wurtzite Al$_{0.75}$Sc$_{0.25}$N in which Mg replaces 2.08% of the cations and O replaces 2.08% of the anions, σ = 0, single SQS configuration, Al$_{35}$Sc$_{12}$MgN$_{47}$O by PBEsol => stiffened longitudinal acoustic velocity along c 8.97 km s⁻¹
α-quartz O$_2$Si in #154, hydrogen-fluorine pair (H$_{\mathrm{i}}$–F$_{\mathrm{i}}$), spin state with total moment 1 μB for defect charge -1 and 0 μB for defect charge -2 by HISS (remark: one charge is never the lowest (negative U); the pair isn't bound at some charges; such values missed their lab check) => PL FWHM (0 K, hole capture, initial charge -2) 0.71 eV